## ScGaSi$_2$ (P$\bar{3}$m1)
hybrid DFT (HSE06) results
formation energy: -0.3 eV per atom

## La$_2$PtAuGa$_4$Al$_8$ (I4/mmm)
r2SCAN+rVV10 results
formation energy: -0.7 eV per atom

## Pd$_3$Ag$_2$Cu$_2$ (C2/m)
PET-OMat-S (machine-learned potential) results
formation energy: -0.1 eV per atom

## Nb$_4$MoIr$_3$ (I4/mmm)
r2SCAN+SOC results
remark: doubtful: it includes the strain energy of another functional's geometry
formation energy: -0.3 eV per atom

## Pd$_5$PbP (P4/mmm)
DFT (r2SCAN) results
formation energy: -0.4 eV per atom

## SnMoSe$_3$Te (Pm)
r2SCAN+rVV10 results
formation energy: -0.2 eV per atom

## NaTaF6 (R-3m)
DFT (r2SCAN) results
formation energy: -3.3 eV per atom

## Fe$_2$Te (C2/m)
PET-OMat-S (machine-learned potential) results
formation energy: 0.1 eV per atom